Simulation summary

an Si2N• center near the Si2N2O/Si(001) interface (4.7 Å into the amorphous Si2N2O from interface 2, total charge 0, reaction: N• + H2 → N-H + H) was studied in HISS (remark: one path at one site in one model; not checked against measurements), where its reaction energy from isolated reactants to isolated products equals -0.67 eV.
Within HSE06, a Si DB backed by three O atoms near the Si0.75Ge0.25(001)/SiO2 interface, Si0.75Ge0.25 strained to Si (3.6 Å into the amorphous SiO2 from interface 2, total charge 0, reaction: Si• + HF → Si-F + H) (remark: one path at one site in one model; not checked against measurements) is found to have a reaction energy from isolated reactants to isolated products of -1.00 eV.
a Si dangling bond back-bonded to three Si atoms near the HfSiO4/Si(001) interface (0.6 Å into the Si from interface 1, the upper (001) face of Si against HfSiO4, total charge 0, reaction: Si• + HCl → Si-Cl + H) was studied in HSE06 (remark: one path at one site in one model; not checked against measurements), where its reaction energy from isolated reactants to isolated products equals 1.19 eV.